We ran r2SCAN+rVV10//rev-vdW-DF2 on the reaction Cu(acac)2* → Cu(acac)* + acac* on Al-terminated θ-CuAl2(001) precovered with 2.7 CH3CH(CH2)CH3 per nm² (1.83 nm² cell, acac: acetylacetonate) (remark: the same calculation in rev-vdW-DF2 missed its lab check on clean surfaces' barriers; the surface itself rearranges; the layer rearranges into a higher form than its reference, and a lower one may exist; the search may have missed a lower arrangement of the layer) and found that its E$_{TS}$ relative to the gas-phase reactant is -4.14 eV.
We ran RPBE//rev-vdW-DF2 on SiI$_2$(ads) → SiI(ads) + I(ads) on Si-terminated tetragonal WSi$_2$(112) (remark: the saddle is mainly another motion than the bond's breaking) and found that its E$_{TS}$ relative to the gas-phase reactant is -1.46 eV.